DFT results

Crystal; Symmetry; Method; Remark; Share of the projected density of states at the Fermi level (Ni s orbitals) [%]; Share of the projected density of states at the Fermi level (Ni p orbitals) [%]; Share of the projected density of states at the Fermi level (Ni d orbitals) [%]; Share of the projected density of states at the Fermi level (Ga s orbitals) [%]; Share of the projected density of states at the Fermi level (Ga p orbitals) [%]; Share of the projected density of states at the Fermi level (Ga d orbitals) [%]
Ni2Ga3; P-3m1; DFT-r2SCAN; not checked against measurements; 2; 3; 50; 7; 39; 1